First-principles data

We ran r²SCAN+rVV10 on C₁₄H₁₂Cl₂N₂ (P2₁/c) and found that its electron effective mass m_n* (density of states) is 9.1 mₑ, its effective conduction band density of states (300 K) is 6.9e+20 cm⁻³, its energy of the next conduction band above the lowest one is 0.00 eV, its hole effective mass is 24 mₑ, its hole DOS mass m_dh is 15 mₑ and its effective valence band density of states (300 K) is 1.4e+21 cm⁻³.
When Ag₂CeBa₂S₅ (C2/m) is calculated with r²SCAN+rVV10, the electron effective mass m_n* (density of states) is 23 mₑ, the effective conduction band density of states (300 K) is 2.8e+21 cm⁻³, the energy of the next conduction band above the lowest one is 0.00 eV, the hole effective mass is 1.2 mₑ, the hole DOS mass m_dh is 1.5 mₑ and the effective valence band density of states (300 K) is 4.6e+19 cm⁻³.
When CsCo4Cl8 (P3) is calculated with r²SCAN+U+rVV10, the electron effective mass m_n* (density of states) is 1.3 mₑ, the effective conduction band density of states (300 K) is 3.7e+19 cm⁻³, the energy of the next same-spin conduction band above the lowest conduction band is 0.29 eV, the energy separation to the opposite-spin conduction band minimum is 0.34 eV, the hole effective mass is 5.7 mₑ and the hole DOS mass m_dh is 9.6 mₑ.
When CsLaTeBr2 (Cmcm) is calculated with r²SCAN+rVV10, the electron effective mass m_n* (density of states) is 1.1 mₑ, the effective conduction band density of states (300 K) is 3.1e+19 cm⁻³, the energy of the next conduction band above the lowest one is 1.50 eV, the hole effective mass is 11 mₑ, the hole DOS mass m_dh is 12 mₑ and the effective valence band density of states (300 K) is 9.9e+20 cm⁻³.
When Zn₄KSb₃O₁₂ (R3) is calculated with r2SCAN meta-GGA, the electron effective mass m_n* (density of states) is 0.29 mₑ, the effective conduction band density of states (300 K) is 3.9e+18 cm⁻³, the energy of the next conduction band above the lowest one is 2.90 eV, the hole effective mass is 8.4 mₑ, the hole DOS mass m_dh is 18 mₑ and the effective valence band density of states (300 K) is 1.9e+21 cm⁻³.
We ran r2SCAN meta-GGA on cubic double perovskite MoCaBa₂O₆ and found that its electron effective mass m_n* (density of states) is 2.3 mₑ, its effective conduction band density of states (300 K) is 8.8e+19 cm⁻³, its energy of the next conduction band above the lowest one is 0.81 eV, its hole effective mass is 2.5 mₑ, its hole DOS mass m_dh is 8.0 mₑ and its effective valence band density of states (300 K) is 5.7e+20 cm⁻³.
We ran r2SCAN meta-GGA on Cr₁₂Al₂Zn₃Se₂₄ (I4̄m2) and found that its electron effective mass m_n* (density of states) is 0.27 mₑ, its effective conduction band density of states (300 K) is 3.5e+18 cm⁻³, its energy of the next same-spin conduction band above the lowest conduction band is 0.05 eV, its energy separation to the opposite-spin conduction band minimum is 0.10 eV, its hole effective mass is 6.5 mₑ and its hole DOS mass m_dh is 5.9 mₑ.
When V₃SrRb₂F₁₂ (C2/m) is calculated with r²SCAN+U, the electron effective mass m_n* (density of states) is 7.0 mₑ, the effective conduction band density of states (300 K) is 4.6e+20 cm⁻³, the energy of the next same-spin conduction band above the lowest conduction band is 0.00 eV, the energy separation to the opposite-spin conduction band minimum is 1.79 eV, the hole effective mass is 7.6 mₑ and the hole DOS mass m_dh is 5.8 mₑ.
When Li3InF6 (P21/c) is calculated with r2SCAN meta-GGA, the electron effective mass m_n* (density of states) is 0.74 mₑ, the effective conduction band density of states (300 K) is 1.6e+19 cm⁻³, the energy of the next conduction band above the lowest one is 1.36 eV, the hole effective mass is 8.5 mₑ, the hole DOS mass m_dh is 17 mₑ and the effective valence band density of states (300 K) is 1.8e+21 cm⁻³.
When C12H19BiCl2N2 (P-1) is calculated with r²SCAN+rVV10, the electron effective mass m_n* (density of states) is 4.8 mₑ, the effective conduction band density of states (300 K) is 2.6e+20 cm⁻³, the energy of the next conduction band above the lowest one is 0.07 eV, the hole effective mass is 7.6 mₑ, the hole DOS mass m_dh is 6.3 mₑ and the effective valence band density of states (300 K) is 4e+20 cm⁻³.
When InF (P6₃/m) is calculated with r²SCAN+rVV10, the electron effective mass m_n* (density of states) is 1.9 mₑ, the effective conduction band density of states (300 K) is 6.8e+19 cm⁻³, the energy of the next conduction band above the lowest one is 0.00 eV, the hole effective mass is 0.46 mₑ, the hole DOS mass m_dh is 0.90 mₑ and the effective valence band density of states (300 K) is 2.2e+19 cm⁻³.
When ZrAgTeO₆ (C2/c) is calculated with r2SCAN meta-GGA, the electron effective mass m_n* (density of states) is 3.7 mₑ, the effective conduction band density of states (300 K) is 1.8e+20 cm⁻³, the energy of the next same-spin conduction band above the lowest conduction band is 0.04 eV, the hole effective mass is 2.7 mₑ, the hole DOS mass m_dh is 4.3 mₑ and the effective valence band density of states (300 K) is 2.3e+20 cm⁻³.